At the vdW-DF-cx level, orthorhombic SrCuO₂ shows a formation energy with respect to competing phases of 18 meV atom⁻¹ and a density of states at the Fermi level of 0.17 per eV per atom.